Calculated properties

Q: What does r2SCAN+rVV10 give for tetragonal IrNiCu4 (P4/mmm)?
A: The heat of formation is 0.11 eV per atom.

Q: What does PET-MAD-S 1.6 (machine-learned potential) give for tetragonal Si3Ge2Sn (I-4m2) (at 2 gigapascals)?
A: The atomic volume is 22.6 A^3/atom.

Q: What does PET-OMAD-S (machine-learned potential) give for rhombohedral Cd2Hg2Se3Te (R3m)?
A: The atomic volume is 29.9 A^3/atom.

Task: estimate the r²SCAN result for rhombohedral Au3Sn2Pb (R32) (remark: doubtful: two programs disagree under PBEsol).
Answer: cell length c 16.90 angstrom